DFT results

formula  system  functional  remark  layer-averaged cation Bader charge (cation layer 1 from the surface, mean of top and bottom) [e]  layer-averaged cation Bader charge (cation layer 2 from the surface, mean of top and bottom) [e]  layer-averaged cation Bader charge (cation layer 3 from the surface, mean of top and bottom) [e]
free-standing HfO2 slab (parent phase: antipolar orthorhombic Pbca, orientation: (010), cation layers: 6)  indexed with a = 10.0 Å, b = 5.2 Å, c = 5.0 Å, coverage of 5 H2O per 50 Å² on each surface  r²SCAN+rVV10  not checked against measurements  2.68  2.66  2.66